DFT results

Formula; Symmetry; Functional; CIELAB lightness L*; a*; b* (CIELAB color); Chroma C*
LaYPd₃; Cmcm, no. 63; r²SCAN; 74; -2; -3; 4